Simulation summary

a 3-layer stack of α-In2Se3 (fourfold side down) in AbBcA CaAbC BcCaB stacking (stacking sequence read from the bottom up, capital letters denote anions) was studied in optB86b-vdW (remark: not checked against measurements; rough, as the gap is nearly or fully closed; sensitive to the choice of valence shells), where its spacing between the facing atomic planes of layers 1 and 2 (from the bottom) equals 3.034 Å and its spacing between the facing atomic planes of layers 2 and 3 (from the bottom) equals 3.033 Å.

Within rev-vdW-DF2, a 6-layer stack of WS2 in AbA BcB CaC AbA BcB AbA stacking (sites lettered from the bottom, anions in capitals) (remark: not checked against measurements) is found to have a spacing between the facing atomic planes of layers 1 and 2 (from the bottom) of 3.051 Å, a spacing between the facing atomic planes of layers 2 and 3 (from the bottom) of 3.051 Å, a spacing between the facing atomic planes of layers 3 and 4 (from the bottom) of 3.051 Å, a spacing between the facing atomic planes of layers 4 and 5 (from the bottom) of 3.050 Å and a spacing between the facing atomic planes of layers 5 and 6 (from the bottom) of 3.051 Å.